{"formula": "gaseous Bi(OEt)3", "xc": "PBE0-D3(BJ)", "shortest Bi–O bond distance between the central atom and a ligand [Å]": 2.044, "maximum Bi-O distance between the central atom and its ligands [Å]": 2.055, "intrinsic atomic orbital partial charge on the central bismuth [e]": 1.47, "Bader partial charge on the Bi centre [e]": 1.81}
{"formula": "gaseous [Bi(OH)3]2", "xc": "PBE0-D3(BJ)", "shortest Bi–O bond distance between the central atom and a ligand [Å]": 2.034, "maximum Bi-O distance between the central atom and its ligands [Å]": 2.658, "intrinsic atomic orbital partial charge on the central bismuth [e]": 1.51, "Bader partial charge on the Bi centre [e]": 1.87, "r(M···M) between the two central atoms [Å]": 3.806}